Calculations on mercury replacing zirconium (Hg_{Zr}) in monoclinic ZrO2 (charge -1, spin 1/2, about C1 symmetry, nucleus: Hg with 6 O at 2.12 to 2.43 Å, part of the defect, 2.2 Å from the atom with the most spin) with DD-PBE0 on HSE06 geometries (remark: this charge is never the stable one; the isotropic part lacks core polarization) yield an isotropic ¹⁹⁹Hg hyperfine coupling a of -1673 MHz and an axial ¹⁹⁹Hg hyperfine coupling b (A∥ = a + 2b) of -117 MHz.

With PBEsol on HSE06 geometries, we obtain for mercury replacing germanium (Hg_{Ge}) in rutile GeO2 (space group P4_2/mnm) (charge 0, spin 1, about D2h symmetry, nucleus: Hg with 6 O at 2.06 to 2.08 Å, part of the defect and with the most spin) (remark: the isotropic part lacks core polarization) an isotropic ¹⁹⁹Hg hyperfine coupling a of -472 MHz and an axial ¹⁹⁹Hg hyperfine coupling b (A∥ = a + 2b) of -18.6 MHz.